Simulation summary

At the r2SCAN level, an In atom (bonded to 5 O; 3.99 Å from the defect) at an O vacancy (charge 0; the missing O was bonded to 1 In, 1 Ga and 2 Zn; nearest metals In at 1.9 Å, Zn at 2.0 Å, Zn at 2.2 Å, Ga at 2.3 Å and Zn at 3.6 Å) in amorphous InGaZnO4 of low density (5.53 g/cm³) (remark: such values missed their lab check, which had only other elements; a learned potential made the glass) shows a quadrupole coupling constant C_Q of ¹¹⁵In of 90 MHz and an asymmetry parameter of the nuclear quadrupole interaction of 0.34.